[r²SCAN on HSE06 geometries] wurtzite gallium nitride (space group P6₃mc, hexagonal), arsenic–arsenic complex (As_N–As_N), charge +1, spin 1/2, about Cs symmetry, nucleus: Ga with 4 N at 1.95 to 1.96 Å, 3.31 Å from the atom with the most spin, mean of 2 alike (remark: the isotropic part lacks core polarization; in a test radical the isotropic part was over 25% off the all-electron value): isotropic hf interaction constant a of ⁶⁹Ga = -6.58 MHz, Ga-69 dipolar hyperfine constant A_dip (A∥ = A_iso + 2A_dip) = 0.88 MHz